| Crystal | Symmetry | Functional | Result |
|---|---|---|---|
| Na₂U₂VS₆ | C2/m, monoclinic | DFT-r2SCAN | magnetic moment at the U site 2.02 Bohr magnetons; magnetic moment at the V site 2.25 Bohr magnetons |
| BaSrPdSi₃ | Fmmm, orthorhombic | DFT-r2SCAN | CIELAB lightness L* 64; CIELAB a* 3; b* -1; chroma (C*_ab) 3 |